| Compound | Space group | System | Functional | Remark | Result |
|---|---|---|---|---|---|
| SiO2 on Si(001) | - | added F atom (bonded to 1 Si at 1.61 Å; 0.6 Å into the amorphous SiO2 from the interface) at a Si dangling bond (backed by three Si, a model of the Pb1 centre) with added F (charge 0; at the interface) in a stack | HSE06 | one small model of the interface | intrinsic-atomic-orbital (IAO) charge of F (ground state) -0.54 e |
| hydroxylated α-Al₂O₃(0001), with 15.3 bridging OH per nm² | - | reaction O-H* + SiHMe(OEt)2 → O-SiHMe(OEt)* + EtOH (first ligand exchange), 1.37 nm² cell | HSE06-D3(BJ)//r²SCAN+rVV10 | - | computed gap of the thin slab with its surface states (before the step) 5.65 eV; highest occupied level of the slab (before the step, relative to vacuum) -6.32 eV; lowest unoccupied level of the slab (before the step, relative to vacuum) -0.67 eV; computed gap of the thin slab with its surface states (at the transition state) 5.23 eV; computed gap of the thin slab with its surface states (after the step, with any gaseous product gone) 5.73 eV; highest occupied level of the slab (after the step, with any gaseous product gone, relative to vacuum) -6.37 eV |
| F-43m phase of AlSb with Te-for-Sb substitution at 6.25% of the Sb positions (doping level 1.1×10²¹ cm⁻³) | - | periodic array of neutral dopants, at the undoped r2SCAN+rVV10 lattice, no spin-orbit coupling | TASK on r²SCAN geometries | not checked against measurements | shift on doping of the lowest level into which the conduction band edge splits -0.144 eV; spectral weight of the lowest level into which the conduction band edge splits 85 %; shift on doping of the second-lowest level into which the conduction band edge splits 0.105 eV; spectral weight of the second-lowest level into which the conduction band edge splits 13 % |
| diamond cubic Si | Fd-3m | vacancy of Si next to interstitial Li, in its lowest form at each charge | r²SCAN | the spin is unsure | lowest principal value of the elastic dipole (positive if it expands the crystal) (charge +1, Fermi level at the valence band top) -3.3 eV; middle principal value of the elastic dipole (positive if it expands the crystal) (charge +1, Fermi level at the valence band top) 6.9 eV; highest principal value of the elastic dipole (positive if it expands the crystal) (charge +1, Fermi level at the valence band top) 6.9 eV |
| RhAl | Pm-3m | randomly placed W atoms on Rh sites, 2.8 per 100 lattice sites, or 6% of the Rh sites | PBEsol | - | shortest distance from W to the nearest W 2.50 Å; shortest distance from W to the nearest Rh 2.98 Å; shortest distance from W to the nearest Al 2.52 Å; shortest distance from Rh to the nearest Rh 2.92 Å; shortest distance from Rh to the nearest Al 2.47 Å; shortest distance from Al to the nearest Al 2.87 Å |
| the reaction Al(hfac)* → Al* + hfac* on Al-terminated θ-CuAl2(001) precovered with 8.2 F per nm² | - | 1.83 nm² cell, hfac: hexafluoroacetylacetonate | harmonic transition-state theory on optB88-vdW//rev-vdW-DF2 | the same calculation in rev-vdW-DF2 missed its lab check on clean surfaces' barriers; the surface itself rearranges; the barrier may be too high, as the path starts above the reactants' lowest state; the layer rearranges into a higher form than its reference, and a lower one may exist; may include a further rebuilding of the surface | log10 of the forward rate constant in s⁻¹ (200 °C) -2.0; log10 of the forward rate constant in s⁻¹ (300 °C) 0.6; log10 of the forward rate constant in s⁻¹ (400 °C) 2.3 |
| non-crystalline SiO₂ with 4.1 F atoms per square nanometre | - | etch step (*O)SiF3 + CF3(g) → *O• + SiF3(CF3)(g) (CF3• breaking the last Si-O back bond, from the Si side; once the site has reacted with 2 HF), at a site where one Si atom starts bonded to F at 1.56, F at 1.57, F at 1.57, O at 1.60 Å, 1.45 nm² cell | rev-vdW-DF2//r²SCAN+rVV10 | not checked against measurements; one patch of a glass that a learned potential made; one site of one small amorphous model; the surface is metastable, as it has a lower form | adsorption energy before reaction (negative if bound) -0.15 eV; reaction energy (from the separated reactants to the separated products, at the best site found) 2.54 eV |
| step TiI₄* + SiI₃* → TiI₃* + SiI₄* on the Si-terminated (021) facet of C49-TiSi₂ (axes a < c < b) | - | - | harmonic transition-state theory on optB88-vdW//rev-vdW-DF2 | the same calculation in rev-vdW-DF2 missed its lab check on barriers; the surface itself rearranges; an adsorbate has partly split; close to its periodic image, so may depend on the cell's size; further bonds break past the saddle | log10 of the forward rate constant in s⁻¹ (200 °C, per site at unit coverages) 1.0 |
| a Ga dangling bond (backed by three N) near the interface of SiO2 on the polar faces of GaN | - | 0.7 Å into the GaN from interface 1, the Ga face, (0001), of GaN against SiO2, total charge 0, reaction: among the atoms of Ga-H + H2O, a step that breaks Ga-H and O-H and forms Ga-O, Ga-H and H-H | r²SCAN | one path at one site in one model; a more direct path may be much lower; not checked against measurements | forward barrier 0.98 eV; reverse barrier 0.05 eV |
| amorphous 1:3:2 indium-gallium-zinc oxide | - | Ga atom (with a share of the trapped electrons; neighbours O at 1.87, 2.02 and 2.03 Å; nearest metal Zn at 2.43 Å; 2.48 Å from the defect) at interstitial H (charge -1; as a hydroxyl; nearest metals Ga at 2.5 Å, Zn at 2.5 Å, Zn at 2.6 Å, Ga at 2.7 Å and In at 2.9 Å) | r²SCAN ΔSCF | not checked against measurements; a learned potential made the glass; metals trap two of the electrons, and in HSE06 such forms are almost never as stable as charge +1; includes a lasting rearrangement of the glass; without the cell's charged background, about 0.2 eV higher per unit of positive charge | core-level Ga 2p binding-energy shift (relative to its element's mean in the defect-free film) -0.60 eV |
| gas-phase addition pathway from WO₂Cl₂ + GeH₄ to W(GeH₃O)(OH)Cl₂ | - | - | ωB97X-D3(BJ) | - | Hirshfeld charge on the W in the product 0.60 e; Hirshfeld charge on the Ge in the product 0.41 e |
| fluorinated rutile SnO2(110), with 9.3 F per nm² | - | reaction Sn(HCOO)4* → Sn vacancy + Sn(HCOO)4(g) at a top Sn atom (originally bonded to 5 O and 1 F), 1.29 nm² cell | r²SCAN+rVV10 | not checked against measurements; a state may be metastable; sensitive to the slab's thickness | desorption energy of the etch product 2.82 eV |
| a-In-Ga-O (cation ratio In:Ga = 2:1) | - | In atom (neighbours O at 1.99, 2.03, 2.07 and 2.22 Å; nearest metal Ga at 3.00 Å; 2.51 Å from the defect) at an O vacancy (charge +2; the missing O was bonded to 3 In; nearest metals In at 2.2 Å, In at 2.3 Å, In at 2.5 Å, In at 3.4 Å and In at 3.4 Å) | HSE06 on r²SCAN geometries | such values missed their lab check, which had only other elements; a learned potential made the glass | quadrupole coupling C_Q of ¹¹⁵In 501 MHz; field-gradient asymmetry η 0.36 |
| formation of HCOO* and H* from HCOOH* on the Rh(211) slab with EtCp preadsorbed at a surface density of 1.7 nm⁻² | - | 1.78 nm² cell | harmonic transition-state theory on RPBE//rev-vdW-DF2 | any barrier to entering the layer is left out | log10 of the reaction probability per collision from the gas (300 °C, if the layer doesn't block it) -2.9 |
| amorphous 3:2:1 indium-gallium-zinc oxide | - | O atom (bonded to 3 In and 1 Zn at 2.00 to 2.22 Å), defect-free, quenched sample 5 | HSE06 on r²SCAN geometries | such values missed their lab check; a learned potential made the glass | quadrupole coupling C_Q of ¹⁷O 1.08 MHz |
| beta-Si₃N₄ | - | silicon-site titanium adjacent to a hydrogen interstitial, net spin 1 μB at charge -2 and 0 μB at charge -3, in a metastable form at charge -2 | DD-r²SCAN | a lower electronic state was found; the pair isn't bound at some charges; such values missed their lab check | vertical photoionization energy (electron release from charge -3) 2.33 eV; vertical emission energy if radiative (hole capture at charge -3) 4.62 eV |
| fluorinated (1̄11) facet of m-HfO₂ carrying 18.3 F per square nanometre | - | reaction Hf* + DME(g) → Hf(DME)* (DME = 1,2-dimethoxyethane) at a top Hf atom (originally bonded to 6 F; already out on the surface, 6.3 Å from its lattice site), in a rebuilt form of the surface, 1.31 nm² cell | rev-vdW-DF2//r²SCAN+rVV10 | not checked against measurements; includes a rearrangement of the surface; the surface has many rebuilt forms, and lower ones may exist; the surface is metastable, as it has a lower form | reaction energy of the ligand's uptake -2.09 eV |
| amorphous 1:1:4 indium-gallium-zinc oxide | - | O atom (neighbours Zn at 1.94 Å (which has 4 O), Zn at 1.98 Å (4 O), Zn at 2.01 Å (4 O), Zn at 2.17 Å (5 O); 2.06 Å from the defect) at an O vacancy (charge +2; the missing O was bonded to 4 Zn; nearest metals Zn at 1.9 Å, Zn at 2.0 Å, Zn at 2.2 Å, Zn at 2.5 Å and Zn at 3.4 Å) | HSE06 ΔSCF on r²SCAN geometries | not checked against measurements; a learned potential made the glass; includes a lasting rearrangement of the glass; without the cell's charged background, about 0.2 eV higher per unit of positive charge | core-level O 1s binding-energy shift (relative to its element's mean in the defect-free film) -0.03 eV |
| V_O near an interface of Hf₀.₅Zr₀.₅O₂/SiO₂/Si(001) | - | 4.6 Å into the amorphous Hf0.5Zr0.5O2 from interface 2, the first interface of SiO2 with Hf0.5Zr0.5O2, at a site bonded to 2 Hf + 1 Zr | TASK | one site in one model; a nearby site is lower; a lower state of another sort isn't counted; not converged with the cell's size; a lower structure may be missing; the same calculation in HSE06 missed its lab check | effective correlation energy U (charge +1) -0.09 eV |
| am-HfO₂ with a surface OH concentration of 6.7 per nm² | - | N atom (bonded to 2 C and Si, and to Hf of the surface) of intact adsorbed SiH2(NMe2)2, coverage 0.84 per nm² | PBEsol ΔSCF on r²SCAN+rVV10 geometries | not checked against measurements; one small patch, and a learned potential made the glass | core-level N 1s binding-energy shift (relative to N bonded to 2 C and Si in gaseous SiH2(NMe2)2) -0.55 eV |
| Ni2Al3 | P-3m1 | He migration by the interstitial mechanism, in the fastest direction, within the (001) plane, under 1 bar of He, as if the solution stayed dilute and no compound formed | r²SCAN + harmonic transition-state theory | not checked against measurements | log10 of the permeability in atoms/(m s) (100 °C) -39.2; log10 of the permeability in atoms/(m s) (400 °C) -14.2; log10 of the permeability in atoms/(m s) (800 °C) -2.6 |
| interstitial O in non-crystalline In-Zn oxide of metal ratio In:Zn = 1:1 | - | at a site where it rests at charge 0 as a peroxide ion, with O bonded to Zn at 1.96 Å, Zn at 2.09 Å, and O bonded to Zn at 2.06 Å, In at 2.13 Å, Fermi level at the conduction band minimum, against ½O2 | r²SCAN | a learned potential made the glass; not checked against measurements, and a related check on crystals missed; one site in one model | formation energy (charge 0) 0.79 eV; formation energy (charge -2) 0.10 eV |
| ordered Ga₀.₂₅Al₀.₇₅P | P4̄3m | aluminum-site ruthenium, an ordered alloy | DD-RSH-CAM | - | zero phonon line (electron capture at charge +1) 1.36 eV; relaxation energy (electron capture at charge +1) 0.24 eV; mean phonon energy (electron capture at charge +1) 37 meV; lower bound on the Huang Rhys factor (electron capture at charge +1) 6.6; classical barrier to nonradiative capture (electron capture at charge +1) 1.27 eV; emission peak if radiative (electron capture at charge +1) 1.12 eV |
| gaseous GaBr2 | - | name: gallium dibromide | binary-encounter-Bethe (BEB) theory on G0W0 levels//ωB97X-D3(BJ) | not checked against measurements | total electron-impact ionization cross section at 70 eV 11.6 Å²; total electron-impact ionization cross section at 100 eV 10.9 Å²; total electron-impact ionization cross section at 200 eV 8.39 Å²; total electron-impact ionization cross section at 500 eV 4.96 Å²; total electron-impact ionization cross section at 1000 eV 3.06 Å² |